B3PW91 run on La2YAlO6 (lanthanum yttrium aluminum oxide) in P2_1/c finished: calculated band gap = 6.5 eV
r²SCAN run on Ge2Ni3SiTi3(10-10) slab in P-62m, 21.3 Å thin film finished: calculated band gap = 0.0 eV
HISS run on Ra2YMoO6 (radium yttrium molybdenum oxide) in Fm-3m, (110)-oriented surface, 8.9 Å thin film finished: calculated band gap = 0.0 eV
OFR2 run on Ag2Al intermetallic in P4/nmm finished: calculated band gap = 0.0 eV
r²SCAN run on LiAgGa2S4 (lithium silver gallium sulfide) in I-4 finished: calculated band gap = 2.5 eV
HSE run on La5As4S in I4/mmm, (110) surface, 12.1 Å film finished: calculated band gap = 0.0 eV
HSE03 run on S3Se2Te3Zr4 in Cm finished: calculated band gap = 0.3 eV
HSE run on Pb2CdTe3 (lead cadmium telluride) in Immm, (001)-oriented surface, 13.2 Å thin film finished: calculated band gap = 1.0 eV